{"compound": "vanadium boride V2B3", "space_group": "Cmcm, no. 63", "method": "r2SCAN+SOC", "remark": "not checked against measurements", "(ρ₀λ)_a, constant mean free path [×10⁻¹⁶ Ω m²]": 10.3, "ρλ along the b axis at constant λ [×10⁻¹⁶ Ω m²]": 13.0, "ρ₀λ product along c (constant mean free path approximation) [×10⁻¹⁶ Ω m²]": 8.16, "product of bulk resistivity and electron mean free path, averaged over current directions, with constant mean free path [×10⁻¹⁶ Ω m²]": 10.1}
{"compound": "LaIr3 intermetallic", "space_group": "R-3m, no. 166", "system": "r2SCAN structure", "method": "HSE06 hybrid DFT", "(ρ₀λ)_a, constant mean free path [×10⁻¹⁶ Ω m²]": 17.3, "ρ₀λ product along c (constant mean free path approximation) [×10⁻¹⁶ Ω m²]": 18.6, "ρλ product (constant mean free path, from the direction-averaged conductivity) [×10⁻¹⁶ Ω m²]": 17.7}
{"compound": "nickeline (nickel arsenide)", "space_group": "P63/mmc, no. 194", "system": "r2SCAN structure", "method": "DFT (PBEsol)", "remark": "the lattice has imaginary phonons at 295 K in one or more functionals", "(ρ₀λ)_a, constant mean free path [×10⁻¹⁶ Ω m²]": 8.31, "ρ₀λ product along c (constant mean free path approximation) [×10⁻¹⁶ Ω m²]": 7.72, "ρλ product (constant mean free path, from the direction-averaged conductivity) [×10⁻¹⁶ Ω m²]": 8.11}
{"compound": "LaNiAsO", "space_group": "P4/nmm, no. 129", "system": "r2SCAN structure", "method": "HSE06 hybrid DFT", "(ρ₀λ)_a, constant mean free path [×10⁻¹⁶ Ω m²]": 12.2, "ρ₀λ product along c (constant mean free path approximation) [×10⁻¹⁶ Ω m²]": 1570, "ρλ product (constant mean free path, from the direction-averaged conductivity) [×10⁻¹⁶ Ω m²]": 18.3}